Simulation summary

compound; space group; system; method; result
trigonal ordered Ge₀.₂₅Si₀.₇₅; P3m1, trigonal; Ge(Si)⁰ (site 6 of 9), 36-atom cell; HSE06@PBE; "computed largest Eg near the Fermi energy 0.730 eV; computed HOMO-LUMO energy gap ΔEHL 0.730 eV"
RhPtAl2; P4/mmm; (110) surface, 6.6 Å film; DFT-LDA; electron work function 4.92 eV